DFT results

Calculations on Sc2ZrIn (I4/mmm) with DFT (r2SCAN) yield an atomic volume of 22.7 Å³ per atom.
With hybrid DFT (HSE06), we obtain for a (0 0 1)-oriented orthorhombic TaCo2B4 surface (Immm, no. 71) (12.4 Å thick layer) (remark: doubtful: it includes the strain energy of another functional's geometry) a surface energy σ of 3.07 J/m².
Calculations on the (100) surface of orthorhombic LaYO3 (Pnma) (9.1 Å film) with hybrid DFT (HSE06) yield an ionization potential of 6.05 eV.
With DFT (LDA), we obtain for CaRhCu4 (F-43m) a near-Fermi-level density of states (DOS, window half-width ≈ 0.4 eV) of 0.406 states/eV per atom.
Calculations on Zn-site Al in rhombohedral Cu4Zn3 (R-3, no. 148) (1 out of 12) with DFT (r2SCAN) yield a near-Fermi-level density of states (DOS, window half-width ≈ 0.4 eV) of 0.255 states/eV per atom.
With DFT (LDA), we obtain for a 2D sheet of monoclinic AuPS2 (Pm, no. 6) (2L) (remark: doubtful) an electron affinity χ of 4.31 eV.
With WC, we obtain for a (0 0 1)-oriented monoclinic Pd2Au3Sn2 surface (C2/m, no. 12) (7.7 Å thick layer) a workfunction of 4.40 eV.
With optB88-vdW, we obtain for C-site Ge (site 4 of 4) in orthorhombic TiSi6C7 (Imm2, no. 44) (doped with 7.14% germanium) a theoretical energy of the lowest unoccupied state relative to the highest occupied state of 0.107 eV.